Calculated properties

OH- and H-passivated Si(100)-2×1 (one of each per dimer, OH lining one side of the row and H the other), Al atom (in C6H19AlN3; bonded to 3 N, and to O of the surface) of reacted Al(NMe2)3 (turned into C6H19AlN3 (with H from the slab, on O)), adsorbed at a surface density of 0.85 × 10¹⁴ per cm²; r2SCAN ΔSCF on r2SCAN+rVV10 geometries (remark: its lab check passed, but had no case like this; the surface is metastable, as it has a lower form; its calibration, in a metal, may not carry over; other products may be lower); Al 2p3/2 binding energy (referenced to the vacuum level of the adsorbate-free surface, calibrated to one measured line): 77.99 eV
clean Al(111) surface, surface Al atom (bonded to 7 Al, and to O of the adsorbate; 0.2 Å above the adsorbate-free surface's top heavy atom) beside intact adsorbed HCOOH, adsorbed at a surface density of 0.91 × 10¹⁴ per cm²; RPBE ΔSCF on r2SCAN+rVV10 geometries (remark: its lab check passed, but had no case like this); E_B(Al 2p3/2) (E_F = 0, calibrated to one experimental line): 72.90 eV; Al 2p3/2 BE shift from the substrate signal: 0.25 eV
OH-terminated amorphous Ta2O5 (4.7 OH nm⁻²), Al atom (in AlCl2; bonded to 2 Cl, and to 3 O of the surface) of the adsorbed product of the step O-H* + AlCl3 → O-AlCl2* + HCl, adsorbed at a surface density of 0.79 × 10¹⁴ per cm²; PBEsol ΔSCF on r2SCAN+rVV10 geometries (remark: its lab check passed, but had no case like this; one small patch, and a learned potential made the glass; the surface is metastable, as it has a lower form; its calibration, in a metal, may not carry over; the product may have lower forms); Al 2p3/2 binding energy (referenced to the vacuum level of the adsorbate-free surface, calibrated to one measured line): 78.93 eV
α-cristobalite SiO2(101) with 4.9 Q³ silanols/nm², Al atom (bonded to 2 C and Cl, and to O of the surface) of intact adsorbed AlEt2Cl, adsorbed at a surface density of 0.61 × 10¹⁴ per cm²; PBEsol ΔSCF on r2SCAN+rVV10 geometries (remark: its lab check passed, but had no case like this; its calibration, in a metal, may not carry over); Al 2p3/2 binding energy (referenced to the vacuum level of the adsorbate-free surface, calibrated to one measured line): 78.85 eV
bare GaN(10-10), Al atom (bonded to O and 2 C, and to N of the surface) of intact adsorbed AlMe2(OiPr), coverage 1.01 per nm²; PBEsol ΔSCF on r2SCAN+rVV10 geometries (remark: its lab check passed, but had no case like this; its calibration, in a metal, may not carry over; at best metastable, as a reacted form is lower); Al 2p3/2 binding energy (referenced to the vacuum level of the adsorbate-free surface, calibrated to one measured line): 77.45 eV
bare AlN(10-10), surface Al atom (bonded to 3 N, and to N of the adsorbate; 0.1 Å above the adsorbate-free surface's top heavy atom; one of 2 alike) beside intact adsorbed Hf(NMe2)4, coverage 0.59 per nm²; PBEsol ΔSCF on r2SCAN+rVV10 geometries (remark: its lab check passed, but had no case like this; partly dissociated, with a bond stretched by over 18%; its calibration, in a metal, may not carry over); Al 2p3/2 binding energy (referenced to the vacuum level of the adsorbate-free surface, calibrated to one measured line): 77.35 eV
clean Pd(111) surface, Al atom (in C2H5Al; bonded to C, and to 3 Pd of the surface) of reacted AlEt3 (split into C2H5Al (on Pd) and 2 × C2H5 (on Pd)), adsorbed at a surface density of 0.95 × 10¹⁴ per cm²; RPBE ΔSCF on r2SCAN+rVV10 geometries (remark: its lab check passed, but had no case like this; its calibration, in a metal, may not carry over; other products may be lower); E_B(Al 2p3/2) (E_F = 0, calibrated to one experimental line): 72.31 eV
hydroxyl-terminated alpha-Al2O3(1-102) with 4.1 terminal and 4.1 bridging OH groups per square nanometer, surface Al atom (bonded to 6 O; 1.6 Å below the adsorbate-free surface's top heavy atom) beside reacted HF (split into F (on Al) and H (on O)), adsorbed at a surface density of 0.82 × 10¹⁴ per cm²; HSE06 ΔSCF on r2SCAN+rVV10 geometries (remark: its lab check passed, but had no case like this; its calibration, in a metal, may not carry over; other products may be lower); Al 2p3/2 binding energy (referenced to the vacuum level of the adsorbate-free surface, calibrated to one measured line): 79.16 eV
Si0.5Ge0.5(100) with Si–OH and Ge–H on every dimer, alternating sides along the dimer row, Al atom (in C2H6Al; bonded to 2 C, and to O of the surface) of reacted AlMe3 (split into C2H7AlO (with OH from the slab, with no bond to the surface) and CH3 (on Si)), adsorbed at a surface density of 0.82 × 10¹⁴ per cm²; PBEsol ΔSCF on r2SCAN+rVV10 geometries (remark: its lab check passed, but had no case like this; one random arrangement of the alloy; its calibration, in a metal, may not carry over; other products may be lower); Al 2p3/2 binding energy (referenced to the vacuum level of the adsorbate-free surface, calibrated to one measured line): 77.71 eV
Ru(0001), with a full layer of H in fcc hollows, Al atom (in a molecule with no bond to the surface; bonded to O and 2 C) of intact adsorbed AlMe2(OiPr), coverage 0.99 per nm²; PBEsol ΔSCF on r2SCAN+rVV10 geometries (remark: its lab check passed, but had no case like this; its calibration, in a metal, may not carry over; at best metastable, as a reacted form is lower; a charge-transfer final state, so the main line may lie higher); E_B(Al 2p3/2) (E_F = 0, calibrated to one experimental line): 72.79 eV
OH-terminated amorphous InGaZnO4 (6.9 OH nm⁻²), Al atom (in AlCl; bonded to Cl, and to 3 O of the surface) of the adsorbed product of the step O-H* + O-AlCl2* → (O)2AlCl* + HCl (earlier: AlCl3 monomer binds at O-H and loses Cl as HCl), adsorbed at a surface density of 0.86 × 10¹⁴ per cm²; r2SCAN ΔSCF on r2SCAN+rVV10 geometries (remark: its lab check passed, but had no case like this; one small patch, and a learned potential made the glass; the surface is metastable, as it has a lower form; its calibration, in a metal, may not carry over; the product may have lower forms); Al 2p3/2 binding energy (referenced to the vacuum level of the adsorbate-free surface, calibrated to one measured line): 78.40 eV